DFT results

An In atom (bonded to 5 O and 1 H; to 6 O without the defect; 1.93 Å from the defect) at an O vacancy holding one H (charge -1; as H on metal; the missing O was bonded to 2 In and 2 Ga; nearest metals Ga at 1.8 Å, Ga at 2.2 Å, In at 2.3 Å, In at 2.3 Å and Ga at 3.4 Å) in amorphous indium gallium zinc oxide with an atomic ratio of In:Ga:Zn = 4:1:1 was studied in DFT-r2SCAN (remark: not checked against measurements; a learned potential made the glass; the structure isn't a minimum in HSE06; it may ionize in a larger cell; metals trap two of the electrons, and in HSE06 such forms are almost never as stable as charge +1; without the cell's charged background, about 0.2 eV higher per unit of positive charge; with the core hole its sign may differ), where its In 1s binding energy shift in the initial-state approximation, relative to the In mean in the pristine film equals -0.10 eV and its initial-state ΔBE(In 1s) vs. the same atom without the defect equals 0.23 eV.

the gas-phase dissociative electron attachment e⁻ + MoO2(Me-amd)2 → MoO(Me-amd)2 + O⁻ (Me-amd: N,N'-dimethylacetamidinato) was studied in ωB97M-V//ωB97X-D3(BJ) (remark: not checked against measurements), where its thermochemical threshold E<sub>th</sub>(0 K) equals 3.33 eV.

Within ωB97M-V//ωB97X-D3(BJ), the gas-phase dissociative electron attachment e⁻ + GaH2(OH) → GaH(OH)⁻ + H (remark: not checked against measurements) is found to have a thermochemical threshold E<sub>th</sub>(0 K) of 1.90 eV.

Within ωB97M-V//ωB97X-D3(BJ), the gas-phase dissociation Nb(NEt2)⁻ → Nb + NEt2⁻ (remark: not checked against measurements) is found to have a dissociation energy D_0 of 3.23 eV.